[r2SCAN+rVV10] CaSb₄Y₃ in P2/c: average Bader charge of Ca = 1.40 e, average Bader charge of Y = 1.74 e, average Bader charge of Sb = -1.65 e
[DFT-r2SCAN] Cu₆GeNbS₈ in P6₃mc: average Bader charge of Cu = 0.54 e, average Bader charge of Ge = 1.32 e, average Bader charge of Nb = 1.72 e, average Bader charge of S = -0.79 e
[DFT-r2SCAN] Al₅Rh₆Sc in Cmmm: average Bader charge of Sc = 1.57 e, average Bader charge of Rh = -1.91 e, average Bader charge of Al = 1.98 e
[r2SCAN+rVV10] TaPtTe5 in Cmcm: average Bader charge of Pt = -0.48 e, average Bader charge of Ta = 1.40 e, average Bader charge of Te = -0.18 e
[DFT-r2SCAN] MnSb₅Ti₁₀ in I422: average Bader charge of Ti = 0.96 e, average Bader charge of Mn = -1.02 e, average Bader charge of Sb = -1.71 e
[DFT-r2SCAN] C₃Hf₄In₃Nb₂ in C2/c: average Bader charge of Hf = 1.62 e, average Bader charge of Nb = 1.20 e, average Bader charge of In = -0.81 e, average Bader charge of C = -2.15 e
[DFT-r2SCAN] AuBaMg₃ in Pm-3m: average Bader charge of Ba = 0.93 e, average Bader charge of Mg = 1.16 e, average Bader charge of Au = -4.42 e
[DFT-r2SCAN] CuIrMg₂ in P4/mmm: average Bader charge of Mg = 1.59 e, average Bader charge of Ir = -2.06 e, average Bader charge of Cu = -1.12 e